Calculated properties

At the CHGNet 0.3.0 (machine-learned potential) level, monoclinic NbVO5 in P2_1/m shows a lowest q = 0 optical phonon frequency ν_opt (minus sign if imaginary) of 10.65 cm-1. At the r2SCAN meta-GGA level, the point defect N_S in rhombohedral Ta14AuS2 in R-3 (1/4 substitution) shows a density of states within about 0.4 eV of the Fermi energy of 0.653 states/eV per atom. According to r2SCAN+rVV10, a neutral H interstitial in Mg6CdZnO8 in Cmmm (32-atom cell) has a calculated widest band gap in the vicinity of the Fermi level of 1.940 eV and a calculated E_gap (HOMO-LUMO) of 0.000 eV. According to DFT (PBEsol), the point defect Ge_P (next to 2 Al and 2 Ga) in monoclinic GaAl3P2Sb2 in Cm (1/12 substitution) (remark: doubtful) has a substitutional energy of 1.23 eV. According to GAM, C substituting for N (site 1 of 3) in ZrNb5N6 in P-6m2 (1 in 24) has a density of states within about 0.4 eV of the Fermi energy of 0.268 states/eV per atom. At the r2SCAN+SOC level, the neutral point defect V_Ge (next to 1 Si and 3 Sn) in monoclinic GeSiCSn in Pm (32-site supercell) shows a density of states within about 0.4 eV of the Fermi energy of 0.130 states/eV per atom. According to LAK, trigonal SrGaSiH in P3m1 has a calculated Eg of 0.95 eV. At the r2SCAN+rVV10 level, tetragonal RuPt2Ni2Al5 in P4mm shows a calculated Eg of 0.00 eV.